First-principles data

r2SCAN meta-GGA run on Ni diffusion along the Σ5 (001) twist grain boundary in fcc Cu (remark: this method missed its lab check; may depend on the cell's width) finished: migration barrier of the Ni interstitial or interstitialcy (along [310]) = 0.31 eV, migration barrier of the Ni interstitial or interstitialcy (along [-130]) = 0.31 eV